DFT results

| compound | symmetry | system | functional | work function [eV] |
|---|---|---|---|---|
| tin antimonide | P4/mmm, no. 123 | (100) slab, 18.6 Å thick layer | LDA | 4.56 |
| L12 Fe3Ni | Pm-3m | (111) surface, 6.1 Å film | PBEsol | 5.05 |
| Hf1 N4 Ti3 | C2/m, no. 12 | (010) slab, 7.6 Å thick layer | PBEsol | 3.16 |
| Al2 Ga1 | C2/c, no. 15 | (001) slab, 11.5 Å thick layer | LDA | 4.26 |